Calculated properties

monoclinic SrPb2Br6·5H2O (space group #15)
functional: HSE06
computed VBM–CBM gap: 4.5 eV